anation of aqueous [MoF4(H2O)2] by F⁻ to give [MoF5(H2O)]⁻ and H2O by LC-ωPBE-D3(BJ)/SMD//B3LYP-D4 with no outer waters (remark: the same calculation in ωB97M-V/SMD missed its lab check; the method's mean absolute error on like measurements is 8.8 log units; a structure keeps a stray imaginary mode) -> log10 of the complex formation constant at 25 °C 18.1
H-passivated Si(111), reaction GeH2(g) + H* → GeH3* (insertion in a surface bond) at a surface Si atom, 1.15 nm² cell by RPBE//r2SCAN+rVV10 (remark: not checked against measurements) -> reactant E_ad (negative for exothermic adsorption) -0.35 eV, ΔE_rxn (separated reactants → product) -1.65 eV
WSi2 in I4/mmm, free-standing 0.91 nm thick (110) film, 4 atomic layers by PBEsol on rescaled r2SCAN geometries (remark: this method missed its lab check on elements' work functions) -> workfunction ϕ 4.42 eV
substrate-free ultrathin film of anatase-type TiO2 (parent space group I41/amd, (112) orientation, 6 cation layers), bare by r2SCAN+rVV10 (remark: the same calculation in HSE06 missed its lab check; the k-mesh can miss a band edge) -> ionisation energy from the bulk band edge (mean of both faces) 8.18 eV
amorphous InGaZnO4, O atom (bonded to 1 In, 1 Ga and 2 Zn; 3.02 Å from the defect) at an O vacancy holding one H (charge +1; as H on metal; the missing O was bonded to 2 In and 1 Zn; nearest metals In at 2.1 Å, In at 2.1 Å, Zn at 2.3 Å, Ga at 2.9 Å and Zn at 3.1 Å) by LAK on r2SCAN geometries (remark: such values missed their lab check; a learned potential made the glass; the structure isn't a minimum in HSE06) -> oxygen-17 quadrupolar coupling C_Q 2.84 MHz
otherwise clean Si(001)-2×1, with its top layer of Ge, reaction GeH2* → Ge* + H2(g) (elimination from an adsorbed fragment; the group's H leaves with one of its own H atoms) bridging neighbouring atoms of two dimers in one row (Ge and Ge), 2.36 nm² cell by rev-vdW-DF2//r2SCAN+rVV10 (remark: not checked against measurements; other bonds change too; the surface rearranged as it relaxed) -> activation barrier 1.03 eV, energy barrier of the reverse surface reaction, from adsorbed products 1.05 eV
hydroxylated monoclinic ZrO2 (-111) facet with 4.5 μ-OH groups per nm², O atom (in C6H18N3O3Zr; bonded to C and O) of the adsorbed product of the step O-Zr(NMe2)3* + O3 → O-Zr(NMe2)2(NMeCH2-OOOH)* (earlier: Zr(NMe2)4 binds at O-H and loses NMe2 as HNMe2), coverage 0.75 per nm² by r2SCAN on r2SCAN+rVV10 geometries (remark: the product may have lower forms) -> atoms-in-molecules (AIM) charge on O in the ground state -0.59 e
Al2O3(0001) (α phase, clean surface), ordered monolayer of the sulfonic acid C18H38O3S (R-SO3H → RSO3* + H*, R = octadecyl, H* on a surface anion), 3.41 molecules per nm², 2 per cell by BEEF-vdW on rev-vdW-DF2 geometries (remark: this kind of calculation missed its lab check; such changes were mostly too negative) -> surface-dipole contribution to the work function change on coating (vacuum-level step, no band bending) -0.06 eV
CH2C(O)CHN(CH2)CH2O adsorbed on Cu(111) by rev-vdW-DF2 (remark: this method missed its lab check) -> formation energy relative to CH4(g), H2O(g), NH3(g) and H2(g) 7.18 eV
the gas-phase ion-pair formation e⁻ + GeEtCl3 → GeEtCl2⁺ + Cl⁻ + e⁻ by B2GP-PLYP-D3(BJ)//ωB97X-D3(BJ) (remark: not checked against measurements) -> E_th (thermochemical, 0 K) 7.99 eV
gas-phase reaction Si(OMe)3(SH) → Si(OMe)3 + SH by a collision-limit estimate on CCSD(T)//PBE0-D3(BJ) (remark: not checked against measurements) -> log10(k∞,max/s⁻¹) at 200 °C -26.8, log10(k∞,max/s⁻¹) at 300 °C -19.0, log10(k∞,max/s⁻¹) at 400 °C -13.6
gas-phase dissociation SiH3(vinyl) → SiH3 + C2H3 by CCSD(T)//ωB97X-D3(BJ) (remark: not checked against measurements) -> D_0 4.07 eV
gallium(III) phosphide in F-43m, cubic, Se substituting for P at the (111) coherent twin boundary, a rotation twin, charge +1, relative to its site in the bulk on the polar fault's lower-energy side by HSE06 on r2SCAN geometries (VASP) (remark: not checked against measurements; uncertain by about 0.005 eV from the potential step across the fault) -> segregation energy in a hexagonally stacked layer 1.2 Å from the fault centre towards the cation face -0.022 eV, E_site (cubic stacking, 2.0 Å from the fault midplane toward the anion face) 0.001 eV
the gas-phase dissociative electron attachment e⁻ + IrHF3 → IrHF2 + F⁻ by B2GP-PLYP-D3(BJ)//ωB97X-D3(BJ) (remark: not checked against measurements) -> E_th (thermochemical, 0 K) -0.58 eV
SiO2 on Si(001) (model 2), Si atom (bonded to 2 O at 1.59 to 1.61 Å, 1 F at 1.61 Å and 1 Si at 2.38 Å; bonded to the added F; 0.6 Å into the Si from the interface) at a regular Si-Si bond with added 2 F (charge 0; 1.1 Å into the Si from the interface) in a stack by r2SCAN ΔSCF on HSE06 geometries (remark: atoms' shifts narrowly missed their lab check; one small model of the interface; the frozen core made Si's shifts 12% too large in test molecules) -> Si 2p core-level binding-energy shift ΔE_B from the average peak position inside the pristine silicon 2.76 eV
electron-induced dipolar dissociation of gaseous BiF4 into F⁻ and BiF3⁺ by PBE0-D3(BJ)//ωB97X-D3(BJ) (remark: not checked against measurements) -> E_th (thermochemical, 0 K) 10.14 eV
disordered RuO2 layer on Ru(0001), with 3.8 OH per nm² (a model of ruthenium's native oxide), reaction WF6 → WF5* + F* (with further changes of bonds), 1.57 nm² cell, gas at 10 Pa by transition-state theory on r2SCAN+rVV10 (remark: this method missed its lab check on sticking probabilities; one patch of a glass that a learned potential made; other bonds change too) -> log10 of the back-reaction rate constant in s⁻¹ at 250 °C 2.5
amorphous phase of In-Ga-Zn-O with 1:1:4 cation stoichiometry, O atom (bonded to 2 In and 2 Zn; 3.08 Å from the defect) at interstitial H (charge -1; as H on metal; nearest metals Zn at 1.6 Å, Zn at 2.0 Å, Zn at 2.5 Å, Zn at 2.7 Å and Zn at 3.1 Å) by DFT (r2SCAN) (remark: such values missed their lab check; a learned potential made the glass; usually not the lowest form at this charge) -> oxygen-17 quadrupolar coupling C_Q -3.34 MHz, electric-field-gradient (EFG) asymmetry η 0.76
bare TiN(100) surface, MoOCl4 adsorbed on a full inhibitor layer of butanal (bound by butanal → C4H7O* + ½ H2; 5.6 per nm²), less one molecule per cell,, 1.78 nm² cell by r2SCAN+rVV10 (remark: not checked against measurements; its electronic state is in doubt; the adsorbed precursor is ionized, so this holds only at about one per cell) -> E_ads of the molecule (negative = bound) -1.81 eV
amorphous phase of In-Ga-Zn-O with 4:1:1 cation stoichiometry, In atom (bonded to 5 O at 2.05 to 2.23 Å), defect-free, quenched sample 1 by r2SCAN with semicore states (remark: such values missed their lab check, which had only other elements; a learned potential made the glass; the sign means little, as η is near 1) -> nuclear quadrupole interaction constant C_Q(¹¹⁵In) 337 MHz
bixbyite indium sesquioxide in Ia-3, cubic, O–Sn complex (O_i–Sn_In), charge -1, on the In site with 6 O at 2.13 to 2.23 Å, atom: Sn with 7 O at 2.06 to 2.30 Å, part of the defect by r2SCAN ΔSCF (remark: such values missed their lab check, which had only other elements) -> Sn 3d binding energy minus that of tin substituting for indium in charge state +1 -0.89 eV, initial-state Sn 3d binding-energy shift with respect to the Sn_In defect with charge +1 -0.83 eV, final-state component of the Sn 3d CLS (vs. Sn_In with q = +1) -0.06 eV
freestanding (011)-oriented monoclinic HfO2 (P21/c) thin film with a thickness of 8 cation layers, with 1 × (O added as a peroxide) on each face per 37 Å² cell by r2SCAN+rVV10 (remark: not checked against measurements) -> surface stress component parallel to the 5.09 Å lattice vector (positive = tensile) -1.63 N/m, surface stress perpendicular to the 5.09 Å cell edge (tensile positive) 1.58 N/m, shear surface stress along the 5.09 Å cell edge (absolute value) 0.68 N/m
Rh2Si in Pnma, orthorhombic, (111) face, outer planes as cut: Si/Rh/Rh/Si at depths of 0.0/0.1/0.3/0.4 Å, axes: 5.5 × 3.9 × 7.4 Å by rev-vdW-DF2 (remark: not checked against measurements) -> work function 4.9 eV
hexagonal lanthanum(III) oxide, O–Zr complex (O_i–Zr_La), charge -1, C3 but nearly C3v symmetry, local vibrational mode: the 2nd highest of 2, mostly of atoms other than the defect's O by RPBE at r2SCAN's lattice (remark: its lab check passed, but had no case like this) -> ω_harm 602 cm^-1